First-principles data

1. HfCpCl3 adsorbed on Hf/N-terminated HfN(100): rev-vdW-DF2 shortest adsorbate-to-substrate Hf–N bond distance 2.30 Å, nearest-neighbour distance from adsorbate Hf to surface Hf 3.09 Å, shortest adsorbate-to-substrate C–Hf bond distance 2.79 Å, shortest adsorbate-to-substrate Cl–Hf bond distance 2.54 Å, largest Hf-C bond length inside the adsorbate 2.54 Å, r_max(C–C), adsorbate-internal bonds 1.43 Å